Computed values

Pt3Pd2Cu [P-3m1], at 9 GPa / DFT-PBEsol / mean atomic volume 13.8 Å³/atom
CdI3Na [R-3], (0001) biaxial strain, ε = +2% / vdW-DF2 / CBM effective mass 0.25 m₀
PtS3SnTe [P3m1], under uniaxial strain of +1.6% in the [11-20] direction / DFT (LDA) / density of states N(E) averaged over approximately EF ± 0.2 eV 0.344 states/eV per atom / E_strain 1.240 meV atom⁻¹ / uniaxial stress σ (positive in tension) 1.262 GPa
AgCa2Cl6Li [R3], (0001) biaxial strain, ε = +2% / optPBE-vdW / mean atomic volume 25.5 Å³/atom
PbZrO3 (lead zirconate) [P4mm] / HSE06@PBE / theoretical Eg (direct) 3.703 eV
ordered CaCuCrTe0.5S2.5 [Pm] / DFT-HSE06 / mean atomic volume 19.5 Å³/atom
CdCuGaHgSe4 [I-4] / DFT-r2SCAN / E_form -0.52 eV atom⁻¹
Mo3Te8Ti [C2/m] / rev-vdW-DF2 / density of states N(E) averaged over approximately EF ± 0.4 eV 0.528 states/eV per atom
half-Heusler LuNiSb / r2SCANh / theoretical Eg (direct) 1.603 eV
NbMn2Te6 [C2/m], -1.6% biaxial strain in the (010) plane / r2SCAN+rVV10 / magnetic moment 0.52 μ_B/atom
CsLiSe [Cmcm] / DFT-r2SCAN / CBM effective mass 0.35 m₀
CO2 (carbon dioxide) [Pbcn] / DFT (LDA) / lowest q = 0 optical phonon frequency ν_opt (minus sign if imaginary) -36.67 cm^-1